Simulation summary

According to LAK on r2SCAN geometries, Zr-doped α-Ga2O3 (space group R-3c), 1.56% Zr on the Ga sublattice, 6.5×10²⁰ cm⁻³ (periodic dopants in charge state q = 0, undoped lattice parameters from r2SCAN, w/o SOC) (remark: not checked against measurements) has a centroid of the Zr d resonance in the conduction band with respect to the VBM of 5.56 eV, a conduction-band Zr d-level bottom (VBM set to zero) of 5.52 eV, an E_top − E_VBM for the Zr d level in the conduction band of 5.60 eV, an occupancy of the Zr d level in the conduction band of 0.0 % and a Zr site-projected character of the CB-resonant Zr d state of 73 %.